First-principles data

compound, space group, case, functional, result
rhombohedral ordered In₀.₄Ga₀.₆As₀.₄Sb₀.₆, R3m, -0.5% equibiaxial strain in (10-10), DFT (PBEsol), lowest optical-branch frequency at the BZ center (negative for an imaginary mode) 27.66 cm⁻¹
orthorhombic MgAuAl, Cmcm, -, r2SCAN meta-GGA, "D_calc 7.617 g/cc; average distance from each atom to its closest neighbor 2.714 Å; a-axis lattice constant 4.217 Å; b-axis lattice constant 9.719 Å; c lattice constant 5.282 Å; ⟨dNN⟩ (Au site, 11-fold coordination) 2.853 Å"